crystal, case, functional, remark, "O 1s binding energy shift without final-state effects, relative to the O average in the defect-free film [eV]", initial-state oxygen 1s core-electron binding energy minus that of the same atom without the defect [eV]
amorphous form of InGaZnO₄, "O atom (bonded to 2 In and 1 Ga; 3.62 Å from the defect) at an O vacancy holding one H (charge +1; as H on metal; the missing O was bonded to 2 In and 1 Zn; nearest metals In at 2.0 Å, In at 2.2 Å, Zn at 2.6 Å, Ga at 3.4 Å and Ga at 3.6 Å)", r2SCAN, "not checked against measurements; a learned potential made the glass; includes a lasting rearrangement of the glass; without the cell's charged background, about 0.2 eV higher per unit of positive charge; with the core hole its sign may differ", 0.10, 0.11